Ag2 Al1 Te4 Zn1 [Fmm2]; OFR2 (remark: doubtful: it includes the strain energy of another functional's geometry); energy relative to the ordered I$\bar{4}$ structure: -1.884 meV/atom
Ag2 Ga1 Sb1 Se4 [Ama2]; hybrid DFT (HSE06) (remark: doubtful: it includes the strain energy of another functional's geometry); energy relative to the ordered I$\bar{4}$ structure: 32.58 meV/atom
K2Au4AsP [P1]; DFT (r2SCAN) (remark: doubtful: it includes the strain energy of another functional's geometry); energy relative to the ordered I$\bar{4}$ structure: 1.369 meV/atom
LiAgIn2Se4 [Aem2]; DFT (PBEsol); energy relative to the ordered I$\bar{4}$ structure: 35.93 meV/atom
SnGeSi6 [P1]; HSEsol (remark: doubtful: it includes the strain energy of another functional's geometry); energy relative to the ordered I$\bar{4}$ structure: -1.704 meV/atom
Be1 Li2 Si1 Te4 [P1]; BEEF-vdW (remark: doubtful: it includes the strain energy of another functional's geometry); energy relative to the ordered I$\bar{4}$ structure: 95.55 meV/atom
Al1 Ga1 In1 Te4 [P$\bar{4}$], ordered, space group P$\bar{4}$, 67% unlike pairs; vdW-DF2 (remark: doubtful: it includes the strain energy of another functional's geometry); energy relative to the ordered I$\bar{4}$ structure: -16.66 meV/atom
MgAg2GeSe4 [Ama2]; r²SCAN+rVV10 (remark: doubtful: it includes the strain energy of another functional's geometry); energy relative to the ordered I$\bar{4}$ structure: 11.60 meV/atom
Ag2 Cu1 P1 S4 [Aem2]; WC (remark: doubtful: it includes the strain energy of another functional's geometry); energy relative to the ordered I$\bar{4}$ structure: 3.366 meV/atom
Cu1 Ga1 Hg2 S4 [Fmm2]; BEEF-vdW (remark: doubtful: it includes the strain energy of another functional's geometry); energy relative to the ordered I$\bar{4}$ structure: 15.26 meV/atom
Ag1 Cd1 S4 Tl1 Zn1 [Ama2]; AM05 (remark: doubtful: it includes the strain energy of another functional's geometry); energy relative to the ordered I$\bar{4}$ structure: 9.988 meV/atom
Cd2 Ge1 P4 Sn1 [Fmm2]; PET-OMat-S+D3(BJ) (machine-learned potential); energy relative to the ordered I$\bar{4}$ structure: 34.70 meV/atom